Q: What does SevenNet-l3i5 (machine-learned potential) give for ScInCrF₆ [No. 5]?
A: The atomic volume is 18.5 Å³ per atom.

Task: estimate the MACE-MPA-0 (machine-learned potential) result for Pd substituting for Al (next to 6 Al and 6 Co) in Co2Al5 [P63/mmc] (1 in 20).
Answer: substitutional energy 0.07 eV